Simulation summary

LAK on r²SCAN geometries gives an In atom (bonded to 5 O; 3.46 Å from the defect) at interstitial H (charge -1; as H on metal; nearest metals Zn at 1.7 Å, Zn at 1.8 Å, In at 2.1 Å, In at 3.1 Å and In at 3.3 Å) in amorphous In-Ga-Zn oxide (In:Ga:Zn = 2:1:1) (remark: such values missed their lab check, which had only other elements; a learned potential made the glass; usually not the lowest form at this charge) a quadrupole coupling C_Q of ¹¹⁵In of -146 MHz. ωB97M-V/SMD//B3LYP-D4 gives hydrolytic silicon–silicon bond rupture facilitated by ethane-1,2-diamine in a Si(SiH<sub>3</sub>)F<sub>2</sub>-SiH<sub>3</sub> cluster representing silicon in aqueous medium (associative pathway, 3 additional explicit waters, etchant concentration 1 mol/L) (remark: this method missed its lab check) a Gibbs energy barrier at 25 °C (largest rise from the reactants or any minimum reached first) of 40.1 kJ/mol and a log10 of the Eyring rate per bond in s⁻¹ (25 °C, 1 mol/L of etchant) of 5.8. LAK on r²SCAN geometries predicts that an O atom (bonded to 2 In, 1 Ga and 1 Zn at 1.81 to 2.48 Å) in amorphous InGaZnO_x (In/Ga/Zn molar ratio 3/1/2) (quenched sample no. 2, free of defects) (remark: such values missed their lab check; a learned potential made the glass) has a quadrupole coupling C_Q of ¹⁷O of -2.79 MHz. HSE06 gives the point defect As<sub>Si</sub> in β-Si<sub>3</sub>N<sub>4</sub> in P6<sub>3</sub>/m (charge 0, spin 1/2, about Cs symmetry, nucleus: Si with 4 N at 1.68 to 1.73 Å, 3.02 Å from the atom with the most spin, mean of 2 alike) (remark: this charge is never the stable one; the isotropic part lacks core polarization) an isotropic ²⁹Si hyperfine coupling a of -18.8 MHz and an axial ²⁹Si hyperfine coupling b (A∥ = a + 2b) of -3.33 MHz. rev-vdW-DF2//r²SCAN+rVV10 gives the removal of one surface atom as SiCl(g) on Si(110) with one H on every top Si atom after H→Cl exchange of 9.6 per nm² (A = 1.25 nm² per surface cell) (remark: not checked against measurements; an upper bound) a removal energy (at the easiest site found, with any ligands taken from the surface) of 4.28 eV. HSE06 ΔSCF on r²SCAN+rVV10 geometries predicts that a surface Hf atom (bonded to 4 O, and to O of the adsorbate; 0.8 Å below the adsorbate-free surface's top heavy atom) beside intact adsorbed MoO2Cl2 on clean (001)-oriented monoclinic HfO<sub>2</sub> surface (coverage = 0.95/nm2) (remark: its lab check passed, but had no case like this; the surface is metastable, as it has a lower form; partly dissociated, with a bond stretched by over 18%; at best metastable, as a reacted form is lower; a bond of the surface opens; less sure for a transition metal in a compound) has a core-level Hf 4f7/2 binding-energy shift (relative to the substrate's own line) of -0.12 eV. r2SCAN predicts that a Zn atom (bonded to 4 O; to 5 O without the defect; 3.92 Å from the defect) at interstitial H (charge -1; as a hydroxyl; nearest metals Ga at 2.3 Å, Zn at 2.5 Å, Zn at 2.6 Å, In at 3.0 Å and Zn at 3.1 Å) in amorphous InGaZnO4 (cooled at 3 K/ps) (remark: such values missed their lab check; a learned potential made the glass; it may ionize in a larger cell; metals trap two of the electrons, and in HSE06 such forms are almost never as stable as charge +1) has a quadrupole coupling C_Q of ⁶⁷Zn of -25.9 MHz and a field-gradient asymmetry η of 0.56. r²SCAN+rVV10 predicts that a shorted metal-ferroelectric-metal structure of Pca2_1 Hf<sub>0.5</sub>Zr<sub>0.5</sub>O<sub>2</sub>(001) with Ti-terminated TiN(111) as top and bottom electrodes (8 cation planes thick, ordered alloy, rock-salt TiN strained to fit the film, abrupt single-domain model, polarization counted from cubic fluorite, with 1/2 O added for each outermost cation at its top interface, at the top electrode) (remark: this method missed its lab check; includes any change in the interface's bonding) has a change in the electron barrier on polarization switching (pointing away from the electrode minus toward it) of 0.23 eV, a change in the electron barrier on polarization switching (pointing away from the electrode minus toward it, scaled to a thick film) of 0.25 eV and an effective screening length of 0.020 Å. DD-PBE0 on HSE06 geometries predicts that B<sub>Si</sub>–Sn<sub>Si</sub> in alpha-quartz SiO<sub>2</sub> in P3<sub>2</sub>21 (charge 0, spin 1/2, about C1 symmetry, nucleus: Si with 4 O at 1.60 to 1.65 Å, 3.11 Å from the atom with the most spin) has a net spin on the atom (in its Voronoi cell) of -0.002 electrons. CCSD(T)//ωB97X-D3(BJ) predicts that the gas-phase dissociative ionization e⁻ + SnHI3 → SnI3⁺ + H + 2 e⁻ (remark: not checked against measurements) has a thermochemical threshold energy at 0 K of 10.34 eV. rev-vdW-DF2 on r²SCAN+rVV10 geometries gives single Nb atom on freestanding graphene with a divacancy whose 4 edge carbons each bind a single H (remark: the same calculation in r2SCAN+rVV10 missed its lab check) an energy relative to the free atom (at the transition state for passing through) of -2.46 eV and an energy relative to an adatom on the pristine sheet (at the transition state for passing through) of -1.00 eV. HSE06-D3(BJ)//r²SCAN+rVV10 predicts that the reaction O-H* + MoCl5 → O-MoCl4* + HCl at a full inhibitor layer of ethanol (bound by EtOH + OH* → C2H5O* + H2O; 5.6 per nm²), less one molecule per cell, on Cu2O(100) with 5.6 bridging OH per nm² (a model of copper's native oxide) (1.43 nm² cell) (remark: not checked against measurements; its electronic state is in doubt; the separated products may be too high) has a reaction energy (from the separated reactants to the separated products) of -1.11 eV. r²SCAN+rVV10 gives monoclinic P21/c ZrO<sub>2</sub> co-doped with Lu (6.25%) and Nb (6.25%) on the cation sublattice (fully relaxed, single Zr<sub>28</sub>Lu<sub>2</sub>Nb<sub>2</sub>O<sub>64</sub> SQS) a monoclinic angle of 99.1 degrees and a volume per cation site of 34.98 Å³. r²SCAN+rVV10//rev-vdW-DF2 gives the reaction CH<sub>3</sub>CH* + O* → CH<sub>2</sub>CH* + OH* on the Cu(111) surface (remark: the same calculation in rev-vdW-DF2 missed its lab check) an activation barrier from the separately adsorbed reactants of 0.75 eV. r²SCAN+rVV10 gives CoCp(CO)2 adsorbed on bare Ru(0001) (molecular adsorption, coverage 0.99 nm⁻²) (remark: at best metastable, as a reacted form is lower in r2SCAN+rVV10) a deformation energy of the surface of 0.42 eV, a deformation energy of the adsorbate of 3.00 eV, an interaction energy of the deformed adsorbate and surface of -7.26 eV and a nonlocal dispersion term of the adsorption energy of -0.90 eV. r²SCAN+rVV10//rev-vdW-DF2 gives the fragmentation of adsorbed Si<sub>3</sub>H<sub>8</sub> into SiH<sub>3</sub>SiH<sub>2</sub> and SiH<sub>3</sub> adspecies on Si-terminated NiSi<sub>2</sub>(111) (remark: the same calculation in rev-vdW-DF2 missed its lab check) an activation barrier from the adsorbed reactant of 0.87 eV and an energy of the transition state relative to the gas-phase reactant of 0.36 eV. HSE06 (partly with r²SCAN force constants) + T-matrix and Boltzmann transport gives the point defect As<sub>O</sub> in rock-salt MgO (charge-neutral paramagnetic centers with 1 unpaired electron, N<sub>def</sub> = 1×10^20 cm^-3) (remark: the same calculation in r2SCAN missed its lab check; leaves out scattering by the defect's spin or reorientation) a mean phonon-defect scattering rate (2 THz) of 2.8 ns⁻¹, a mean phonon-defect scattering rate (3 THz) of 20 ns⁻¹, a mean phonon-defect scattering rate (4 THz) of 130 ns⁻¹, a mean phonon-defect scattering rate (6 THz) of 330 ns⁻¹, a mean phonon-defect scattering rate (8 THz) of 200 ns⁻¹ and a mean phonon-defect scattering rate (12 THz) of 280 ns⁻¹. r²SCAN-D4//ωB97X-D3(BJ) predicts that the gas-phase ion-pair formation e⁻ + Ru(allyl)Br(CO)2 → RuBr(CO)2⁻ + allyl⁺ + e⁻ (remark: not checked against measurements) has a thermochemical threshold energy at 0 K of 7.78 eV. HSE06 on r²SCAN geometries predicts that an O atom (bonded to 2 Ga and 2 Zn; 3.55 Å from the defect) at an O vacancy (charge +2; the missing O was bonded to 1 Ga and 3 Zn; nearest metals Ga at 2.1 Å, Zn at 2.2 Å, Zn at 2.4 Å, Zn at 3.1 Å and Zn at 3.1 Å) in amorphous Ga-Zn oxide (Ga:Zn = 1:2) (remark: such values missed their lab check; a learned potential made the glass) has a quadrupole coupling C_Q of ¹⁷O of -2.19 MHz. r2SCAN predicts that the point defect H<sub>O</sub> in corundum (Al<sub>2</sub>O<sub>3</sub>) has a unpaired electrons (charge +1) of 0.0, a unpaired electrons (charge 0) of 1, a unpaired electrons (charge -1) of 0.0 and a local moment on the H atom (charge 0, in its PAW sphere) of 0.03 μB. PBEsol on rescaled r²SCAN geometries gives a free-standing 0.67 nm thick (110) film of W in Im-3m (3 atomic layers, with 7 O atoms/nm² adsorbed in an ordered layer on the top face, 300 K, current along [001]) (remark: not checked against measurements) a ballistic conductance per width of 8.06 G₀/nm, a ballistic conductance per cross-sectional area of 0.933 ×10¹⁵ S/m², a ratio to the bulk's ballistic conductance per area of 0.943, a ratio to the bulk's conductivity (at the same constant relaxation time) of 0.587 and a ratio to the clean film's ballistic conductance (along the same crystal direction) of 0.649. r²SCAN+rVV10 predicts that monoclinic (P21/c) HfO2 with Bi on 12.5% of the cation sites and compensating vacancies on 3.12% of the O sites (stress-free, one quasi-random Hf28Bi4O62 cell) (remark: not checked against measurements) has a shortest edge of the pseudocubic cell of 5.163 Å, a middle edge of the pseudocubic cell of 5.191 Å and a longest edge of the pseudocubic cell of 5.389 Å. optB86b-vdW on r²SCAN geometries predicts that Mn migration by the interstitial mechanism in TiC in Fm-3m (remark: not checked against measurements) has a migration barrier (in all three dimensions) of 0.37 eV and a solution energy at the highest saddle (against bulk Mn) of 6.59 eV. binary-encounter-Bethe (BEB) theory on Hartree-Fock orbitals with an ωB97M-V threshold predicts that gaseous Zr(OH)3 (name: trihydroxozirconium) (remark: not checked against measurements; Hartree-Fock's electronic state may differ from DFT's) has an electron-impact ionization rate coefficient (Maxwellian electrons, kT = 2 eV) of 7.7e-16 m³/s, an electron-impact ionization rate coefficient (Maxwellian electrons, kT = 3 eV) of 3.5e-15 m³/s, an electron-impact ionization rate coefficient (Maxwellian electrons, kT = 5 eV) of 1.6e-14 m³/s and an electron-impact ionization rate coefficient (Maxwellian electrons, kT = 10 eV) of 7e-14 m³/s. r²SCAN-D4//ωB97X-D3(BJ) gives the electron-induced heterolytic cleavage HfCl<sub>3</sub>(NCO) → HfCl<sub>2</sub>(NCO)⁺ + Cl⁻ in the gas phase (remark: not checked against measurements) a thermochemical threshold energy at 0 K of 9.27 eV. B2GP-PLYP-D3(BJ)//ωB97X-D3(BJ) gives gaseous MoF(OH)⁻ (sextet, anion of: fluoro(hydroxo)molybdenum) (remark: a ground state's spin is unsure) an electronic energy of the quartet relative to the sextet of 0.01 eV. B2GP-PLYP-D3(BJ)//ωB97X-D3(BJ) gives dissociative electron ionisation of an isolated FeO(OH)<sub>2</sub> molecule into Fe(OH)<sub>2</sub>⁺, atomic oxygen and 2 outgoing electrons (remark: not checked against measurements; the double hybrid and the other functionals disagree; spin-contaminated) a thermochemical threshold energy at 0 K of 10.95 eV. r²SCAN+rVV10//rev-vdW-DF2 gives atomic N adsorbed on Al/Ni-terminated NiAl(110) precovered with 10.7 O per nm² (0.94 nm² cell) (remark: the same calculation in rev-vdW-DF2 missed its lab check on clean surfaces; the surface itself rearranges) a formation energy (against NH3(g) and H2(g)) of 0.19 eV and a change in adsorption energy from the clean surface (positive if weaker) of -0.24 eV. optB88-vdW//r²SCAN+rVV10 predicts that the reaction MoOCl4 → MoCl4* + O* on clean Ta(110) (slab cell with a surface area of 1.23 nm²) (remark: not checked against measurements) has a reaction energy (from the separated reactants to the adsorbed products) of -7.96 eV. HSE06 gives interstitial H in wurtzite AlN in P63mc (net spin 1 μB at charge 0 and 0 μB at charge -1) (remark: one charge is never the lowest (negative U); such energies were too low in their lab check) a vertical emission energy if radiative (electron capture at charge 0) of 1.79 eV, a vertical photoionization energy (electron release from charge -1) of 4.40 eV, a vertical emission energy if radiative (hole capture at charge -1) of 1.19 eV and a vertical photoionization energy (hole release from charge 0) of 3.81 eV. r²SCAN-D4/SMD//B3LYP-D4 gives H<sub>3</sub>PO<sub>4</sub> attack on cyclic Si(OH)<sub>2</sub>O(SiH<sub>2</sub>O) (a molecular model of strained SiO<sub>2</sub>) in aqueous solution with cleavage of the Si–O bond at Si(OH)<sub>2</sub>-O (1 M etchant, 3 more waters treated explicitly, associative channel, distinct from the lowest-lying path found) (remark: this method missed its lab check) a Gibbs energy barrier at 25 °C (largest rise from the reactants or any minimum reached first) of 34.5 kJ/mol. rev-vdW-DF2 predicts that Mo(CO) adsorbed on Mo(110) with an N precoverage of 10.7 nm⁻² (lateral cell area: 1.12 nm²) (remark: the surface itself rearranges; the layer has a lower arrangement that the search missed) has a shortest bond from adsorbate Mo to surface Mo of 2.61 Å, a Mo-C bond length within the adsorbate of 2.09 Å and a C-O bond length within the adsorbate of 1.15 Å.